DD-PBE0 on HSE06 geometries gives copper on the aluminum site (Cu_Al) in α-Al2O3 (charge -1, spin 1/2, about C1 symmetry, nucleus: Al with 6 O at 1.84 to 1.98 Å, 3.54 Å from the atom with the most spin) (remark: the isotropic part lacks core polarization) an isotropic component of the aluminum-27 hyperfine interaction of 2.37 MHz and a ²⁷Al dipolar hyperfine coupling b (A∥ = a_iso + 2b) of 0.69 MHz.

r2SCAN on HSE06 geometries predicts that the vacancy-oxygen pair (V_Al–O_N) in wurtzite AlN (charge -1, spin 1/2, about C1 symmetry, nucleus: Al with 4 N at 1.87 to 1.90 Å, 1.87 Å from the atom with the most spin) (remark: the isotropic part lacks core polarization) has an isotropic component of the aluminum-27 hyperfine interaction of -27.7 MHz and a ²⁷Al dipolar hyperfine coupling b (A∥ = a_iso + 2b) of 0.71 MHz.

DD-PBE0 on HSE06 geometries predicts that the vacancy-aluminum pair (V_Ga–Al_Ga) in wurtzite GaN (charge 0, spin 3/2, about Cs symmetry, nucleus: Al with 4 N at 1.87 to 1.91 Å, part of the defect, 4.7 Å from the atom with the most spin) (remark: the isotropic part lacks core polarization) has an isotropic component of the aluminum-27 hyperfine interaction of -7.14 MHz and a ²⁷Al dipolar hyperfine coupling b (A∥ = a_iso + 2b) of 0.38 MHz.

PBEsol on HSE06 geometries gives the fluorine-aluminum pair (F_i–Al_Ga) in InGaZnO4 in P2/m, No. 10 (Ga and Zn ordered in rows, charge +2, spin 3/2, about C1 symmetry, nucleus: Al with 5 O at 1.82 to 1.96 Å and 1 F at 1.84 Å, part of the defect, 1.96 Å from the atom with the most spin) (remark: the isotropic part lacks core polarization) an isotropic component of the aluminum-27 hyperfine interaction of -7.67 MHz and a ²⁷Al dipolar hyperfine coupling b (A∥ = a_iso + 2b) of 0.42 MHz.

r2SCAN on HSE06 geometries predicts that aluminum on the silicon site (Al_Si) in sinoite (Si2N2O) (charge +1, spin 1, about C1 symmetry, nucleus: Al with 1 O at 1.67 Å and 3 N at 1.79 to 1.90 Å, part of the defect, 1.88 Å from the atom with the most spin) (remark: the isotropic part lacks core polarization) has an isotropic component of the aluminum-27 hyperfine interaction of -21.1 MHz and a ²⁷Al dipolar hyperfine coupling b (A∥ = a_iso + 2b) of -0.30 MHz.